First-principles data

OsOI2 (Immm) was studied in HSE12s, where its mean density of states in a window of roughly ±0.2 eV centred on EF equals 0.263 states/eV per atom and its avg. Fermi velocity vF equals 7.433 10⁵ m/s. Within HSE06, NiRhAl2 (R3m) (on the lattice of NiAgAl2) is found to have a mean density of states in a window of roughly ±0.2 eV centred on EF of 0.410 states/eV per atom and an avg. Fermi velocity vF of 5.649 10⁵ m/s. Cd2PtAg (P4/mmm) was studied in HSE06, where its mean density of states in a window of roughly ±0.2 eV centred on EF equals 0.242 states/eV per atom. YCo3B2 (P6/mmm) (on the lattice of ScCo3B2) was studied in PBEsol+SOC, where its mean density of states in a window of roughly ±0.2 eV centred on EF equals 0.525 states/eV per atom and its largest local magnetic moment (spin contribution) equals 0.000 μB. Within OFR2, AlGaCuRu (F-43m) is found to have a mean density of states in a window of roughly ±0.2 eV centred on EF of 0.434 states/eV per atom and an avg. Fermi velocity vF of 6.497 10⁵ m/s. ordered Sn0.25Ge0.125Si0.625 (P3m1) (-1.6% (0001) biaxial strain) was studied in PBEsol (remark: doubtful: the average over energy may be far from the value at the Fermi level itself, and can even change the other way), where its mean density of states in a window of roughly ±0.2 eV centred on EF equals 0.116 states/eV per atom. Zn2AgMg (Cmmm) was studied in HSE06, where its mean density of states in a window of roughly ±0.2 eV centred on EF equals 0.262 states/eV per atom and its avg. Fermi velocity vF equals 11.31 10⁵ m/s. Within PBEsol, GeSi6C (R3m) (under an applied pressure of 10 GPa) is found to have a mean density of states in a window of roughly ±0.2 eV centred on EF of 0.092 states/eV per atom. NiFe2ZnN (P4/mmm) was studied in SCAN, where its mean density of states in a window of roughly ±0.2 eV centred on EF equals 0.475 states/eV per atom, its degree of spin polarisation around EF equals -61.34 % and its largest local magnetic moment (spin contribution) equals 2.574 μB. Within PBEsol, Re2TaS5Se (P3m1) is found to have a mean density of states in a window of roughly ±0.2 eV centred on EF of 0.914 states/eV per atom and a largest local magnetic moment (spin contribution) of 0.000 μB. Within MS-PBEl, Ca2Cu2AsSb (P-6m2) (+1.2% biaxial strain in the (10-10) plane) is found to have a mean density of states in a window of roughly ±0.2 eV centred on EF of 0.185 states/eV per atom, an E_strained − E_unstrained of 1.135 meV/atom and a mean in-plane normal stress in the tension-positive convention of 1.254 GPa. Within rVV10, Ti2CCl2 (P-3m1) is found to have a mean density of states in a window of roughly ±0.2 eV centred on EF of 0.336 states/eV per atom. Within r2SCAN, La2Zn2GeSn (P-6m2) is found to have a mean density of states in a window of roughly ±0.2 eV centred on EF of 0.650 states/eV per atom, a G_VRH of 50.30 GPa, a Young's modulus (Voigt–Reuss–Hill average) of 122.2 GPa, an elastic stiffness constant C11 of 154.2 GPa, an elastic stiffness constant C12 of 47.73 GPa and an elastic stiffness constant C13 of 36.37 GPa. Within WC, TiWRu4Al2 (P4/mmm) is found to have a mean density of states in a window of roughly ±0.2 eV centred on EF of 0.096 states/eV per atom. Within BEEF-vdW, La2Pd2GeAs (P-6m2) (at 2 GPa) is found to have a mean density of states in a window of roughly ±0.2 eV centred on EF of 0.624 states/eV per atom. Within LDA, NiIr (P4/mmm) is found to have a mean density of states in a window of roughly ±0.2 eV centred on EF of 1.178 states/eV per atom and an avg. Fermi velocity vF of 3.735 10⁵ m/s.